DFT results

When MnNi$_{5}$ (P$\bar{6}$2m) (-2.25% biaxial strain in the (0001) plane) is calculated with MEAM (force field), the total energy per atom referenced to zero strain is 15.04 meV/atom and the mean biaxial stress (tension positive) is -10.14 GPa. When Li$_{3}$UO$_{4}$ (I4/mmm) is calculated with DFT (PBEsol), the formation enthalpy is -2.64 eV atom⁻¹.